First-principles data

PBEsol+DMFT predicts that tetragonal VSn4 (I-42m) has a largest lasting moment of a d shell in the paramagnet of 0.880 μB, a largest instantaneous moment of a d shell of 2.122 μB and a mass enhancement of the quasiparticles of 1.596.